Computed values

1. zinc-blende ZnSe (F-43m), P on Se's site, charge -1, atom: Zn with 1 P at 2.28 Å and 3 Se at 2.50 Å, 2.3 Å from the defect: PBEsol ΔSCF on r²SCAN geometries (remark: such values missed their lab check, which had only other elements) ΔE$_B$(Zn 2p) relative to the perfect crystal -0.69 eV
2. a-InZnO (In:Zn = 1:1), Zn atom (neighbours O at 1.86, 1.87 and 1.95 Å; nearest metal Zn at 2.56 Å; 2.09 Å from the defect) at an O vacancy (charge +2; the missing O was bonded to 1 In and 2 Zn; nearest metals Zn at 2.1 Å, Zn at 2.1 Å, In at 2.5 Å, In at 3.4 Å and Zn at 3.5 Å): LAK ΔSCF on r²SCAN geometries (remark: not checked against measurements; a learned potential made the glass; without the cell's charged background, about 0.2 eV higher per unit of positive charge) Zn 2p chemical shift in binding energy, referenced to the average of all Zn sites in the defect-free film 1.01 eV
3. amorphous indium gallium zinc oxide with an atomic ratio of In:Ga:Zn = 1:3:2, nearest metal to an H on metal at an O vacancy holding one H (charge +1): r²SCAN ΔSCF (remark: not checked against measurements; a learned potential made the glass; without the cell's charged background, about 0.2 eV higher per unit of positive charge) average Zn 2p chemical shift at 4 zinc sites from the mean zinc binding energy in the defect-free film 0.36 eV, minimum Zn 2p core-level shift (CLS) across 4 Zn sites, referenced to the mean Zn binding energy in the defect-free film 0.19 eV, Zn 2p core-level binding energy shift relative to the Zn average in the defect-free film (maximum over 4 sites where the atom is Zn) 0.58 eV
4. amorphous In-Ga-Zn oxide (In:Ga:Zn = 3:1:1), Zn atom (neighbours O at 2.11, 2.14, 2.15, 2.23 and 2.26 Å; H at 1.80 Å; nearest metal Zn at 3.10 Å; 1.8 Å from the defect) at an O vacancy holding one H (charge -1; as H on metal; the missing O was bonded to 2 In, 1 Ga and 1 Zn; nearest metals Zn at 2.0 Å, Ga at 2.1 Å, In at 2.3 Å, In at 2.5 Å and In at 3.2 Å): r²SCAN ΔSCF (remark: not checked against measurements; a learned potential made the glass; it may ionize in a larger cell; metals trap two of the electrons, and in HSE06 such forms are almost never as stable as charge +1; without the cell's charged background, about 0.2 eV higher per unit of positive charge) Zn 2p chemical shift in binding energy, referenced to the average of all Zn sites in the defect-free film 0.00 eV
5. amorphous In-Ga-Zn oxide (In:Ga:Zn = 2:1:3), Zn atom (neighbours O at 1.96, 2.04, 2.04 and 2.05 Å; nearest metal In at 3.07 Å; 2.5 Å from the defect) at interstitial H (charge +1; as a hydroxyl; nearest metals Zn at 2.5 Å, Zn at 2.5 Å, Zn at 2.6 Å, In at 2.7 Å and In at 3.2 Å): LAK ΔSCF on r²SCAN geometries (remark: not checked against measurements; a learned potential made the glass; includes a lasting rearrangement of the glass; without the cell's charged background, about 0.2 eV higher per unit of positive charge) Zn 2p chemical shift in binding energy, referenced to the average of all Zn sites in the defect-free film 0.61 eV
6. a-InZnO (In:Zn = 1:2), Zn atom (neighbours O at 1.87, 1.91 and 1.93 Å; nearest metal Zn at 2.79 Å; 2.8 Å from the defect) at an O vacancy (charge +2; the missing O was bonded to 4 Zn; nearest metals Zn at 2.0 Å, Zn at 2.4 Å, Zn at 2.8 Å, Zn at 2.8 Å and Zn at 3.1 Å): r²SCAN ΔSCF (remark: not checked against measurements; a learned potential made the glass; includes a lasting rearrangement of the glass; without the cell's charged background, about 0.2 eV higher per unit of positive charge) Zn 2p chemical shift in binding energy, referenced to the average of all Zn sites in the defect-free film 0.92 eV
7. amorphous Al2O3 on amorphous In3GaZn2O8, Zn atom (bonded to 4 O at 1.90 to 2.02 Å; 3.4 Å from the defect's centre; 1.9 Å into the amorphous In3GaZn2O8 from the interface) at an O vacancy with added 2 H (charge +4; 2.3 Å into the amorphous In3GaZn2O8 from the interface) in a stack: PBEsol ΔSCF on HSE06 geometries (remark: atoms' shifts narrowly missed their lab check; one small model of the interface; includes a wider rearrangement of the stack; an unsure alignment; the passivant doesn't stay bonded at the defect; the defect has rebonded away from its first site) E$_B$ − ⟨E$_B$⟩ for Zn 2p (average taken inside the amorphous In$_3$GaZn$_2$O$_8$ without the defect) 0.17 eV, zinc 2p chemical shift excluding final-state screening, referred to the average photoemission line inside the amorphous In$_3$GaZn$_2$O$_8$ film without the defect 0.12 eV, total minus initial-state Zn 2p BE shift, both measured from the mean line inside the amorphous In$_3$GaZn$_2$O$_8$ with the defect absent 0.05 eV
8. β-Ga2O3 (C2/m), Al on Ga's site next to Zn on Ga's site, charge -1, on the Ga site with 6 O at 1.94 to 2.07 Å, atom: Zn with 6 O at 1.99 to 2.23 Å, part of the defect: HSE06 ΔSCF on r²SCAN geometries (remark: such values missed their lab check, which had only other elements) Zn 2p XPS chemical shift vs. Zn on the Ga site (q = -1) 0.05 eV
9. a-GaZnO (Ga:Zn = 1:5), Zn atom (neighbours O at 1.94, 1.94 and 2.05 Å; H at 1.62 Å; nearest metal Zn at 2.93 Å; 1.62 Å from the defect) at an O vacancy holding one H (charge -1; as H on metal; the missing O was bonded to 5 Zn; nearest metals Zn at 2.0 Å, Zn at 2.0 Å, Zn at 2.2 Å, Zn at 2.4 Å and Zn at 2.5 Å): HSE06 ΔSCF on r²SCAN geometries (remark: not checked against measurements; a learned potential made the glass; it may ionize in a larger cell; metals trap two of the electrons, and in HSE06 such forms are almost never as stable as charge +1; without the cell's charged background, about 0.2 eV higher per unit of positive charge) Zn 2p chemical shift in binding energy, referenced to the average of all Zn sites in the defect-free film -0.23 eV
10. amorphous indium gallium zinc oxide with an atomic ratio of In:Ga:Zn = 1:1:4, metal with a share of the trapped electrons at interstitial H (charge -1; with two electrons trapped on metals): HSE06 ΔSCF on r²SCAN geometries (remark: not checked against measurements; a learned potential made the glass; without the cell's charged background, about 0.2 eV higher per unit of positive charge; most sites may ionize in a larger cell; most sites include a lasting rearrangement of the glass; most sites are probably less stable than at charge +1) average Zn 2p chemical shift at 15 zinc sites from the mean zinc binding energy in the defect-free film -0.11 eV, minimum Zn 2p core-level shift (CLS) across 15 Zn sites, referenced to the mean Zn binding energy in the defect-free film -0.74 eV, Zn 2p core-level binding energy shift relative to the Zn average in the defect-free film (maximum over 15 sites where the atom is Zn) 0.32 eV
11. amorphous indium gallium zinc oxide with an atomic ratio of In:Ga:Zn = 2:1:1, Zn atom (neighbours O at 1.94, 2.06 and 2.13 Å; H at 1.61 Å; nearest metal Zn at 2.83 Å; 1.61 Å from the defect) at an O vacancy with one H 2.1 Å away (charge -1; as H on metal; the missing O was bonded to 2 Ga and 1 Zn; the metals nearest to the vacant site are Ga at 1.6 Å, Zn at 1.9 Å, Ga at 1.9 Å, Ga at 2.7 Å and Zn at 3.4 Å): LAK ΔSCF on r²SCAN geometries (remark: not checked against measurements; a learned potential made the glass; it may ionize in a larger cell; metals trap two of the electrons, and in HSE06 such forms are almost never as stable as charge +1; without the cell's charged background, about 0.2 eV higher per unit of positive charge) Zn 2p chemical shift in binding energy, referenced to the average of all Zn sites in the defect-free film 0.44 eV
12. amorphous In-Ga-Zn oxide (In:Ga:Zn = 2:3:1), random atom, defect-free: r²SCAN ΔSCF (remark: not checked against measurements; a learned potential made the glass) Zn 2p XPS binding-energy shift from the element's average in the defect-free film (mean over the 4 sites 5-fold coordinated by O) 0.09 eV